InGaZnO4 (amorphous, quench rate = 3 K/ps), O atom (bonded to 2 In, 1 Ga and 1 Zn; 2.66 Å from the defect) at interstitial H (charge -1; as H on metal; nearest metals Ga at 1.6 Å, Zn at 1.8 Å, Zn at 2.5 Å, Ga at 2.6 Å and Zn at 2.7 Å) by r²SCAN (remark: such values missed their lab check; a learned potential made the glass; usually not the lowest form at this charge; the sign means little, as η is near 1) -> C_Q(¹⁷O) -1.31 MHz, electric-field-gradient (EFG) asymmetry η 0.98